Task: estimate the DFT (LDA) result for the (001) facet of AlMnSi (space group P4/nmm) (5.7 Å film).
Answer: electron work function 4.66 eV

Q: What does HISS give for the (11-20) facet of CaCu₂Ge₂Y (space group P-3m1) (6.3 Å film)?
A: The electron work function is 4.23 eV.

Q: What does DFT-HSE06 give for the (11-20) facet of BiN₂STi₄ (space group P-6m2) (4.8 Å film)?
A: The electron work function is 3.74 eV.

Task: estimate the DFT-r2SCAN result for the (100) surface of Rh2AsBi (space group P21/c) (7.6 Å film).
Answer: electron work function 4.37 eV

Q: What does DFT-PBEsol give for the (100) surface of Sr2CuWO6 (space group I4/m) (10.7 Å film)?
A: The electron work function is 5.41 eV.

Q: What does DFT-PBEsol give for the (001) facet of AlIrMo (space group Imma) (11.2 Å film)?
A: The electron work function is 5.04 eV.

Task: estimate the DFT-r2SCAN result for the (100) facet of Au₃Cu₇ (space group C2/m) (19.9 Å film).
Answer: electron work function 4.60 eV

Q: What does r2SCAN+D3(BJ)-ATM+SOC give for the (10-10) surface of La2PtAs2 (space group P63/mmc) (15.0 Å film)?
A: The electron work function is 3.08 eV.